Simulation summary

## MnHg₂O₃ (Pmmn)
PBE+U results
magnetic moment: 0.00 μ_B/atom

## VMnB₂ (Amm2)
r2SCAN results
magnetic moment: 0.50 μ_B/atom

## MnFeNi (I4mm)
vdW-DF-cx results
magnetic moment: 0.00 μ_B/atom

## CoNi₂Cu (P3m1)
r2SCAN results
magnetic moment: 0.77 μ_B/atom

## WNb₂Mo₃Co₇ (R3m)
PBE results
magnetic moment: 0.19 μ_B/atom

## Fe3PtNi4 (R-3m)
AM05 results
magnetic moment: 1.33 μ_B/atom

## AgFeSnO₄ (Pmc2₁)
PBE+U results
magnetic moment: 0.00 μ_B/atom

## Na4IrO4 (I4/m)
HSE06 results
magnetic moment: 0.33 μ_B/atom

## strontium iron niobate (P4/mmm), with the lattice vectors of Ba₂FeNbO₆
PBEsol results
magnetic moment: 0.39 μ_B/atom

## RbLaRu₂O₆ (P4/mmm)
r2SCAN results
magnetic moment: 0.40 μ_B/atom

## V2FeO6, sheet
HSE06 results
magnetic moment: 0.22 μ_B/atom

## manganese tetraboride (Immm), FM ordering
r2SCAN results
magnetic moment: 0.13 μ_B/atom

## tetragonal SRO (I4/mcm), under biaxial strain of -1.6% in the (100) plane
PBE results
magnetic moment: 0.35 μ_B/atom
observed: unstrained SrRuO3 (orthorhombic perovskite, Pnma): saturation moment per atom = 0.28 μB

## potassium cobalt fluoride (P4/mmm), -3% uniaxial strain parallel to [100]
AM05 results
magnetic moment: 0.00 μ_B/atom

## Fe₄MgPb (P-6m2), at a pressure of 10 GPa
PBEsol results
magnetic moment: 1.46 μ_B/atom

## MnFe₂Ga₃O₉ (Cmcm)
PBE+U results
magnetic moment: 0.00 μ_B/atom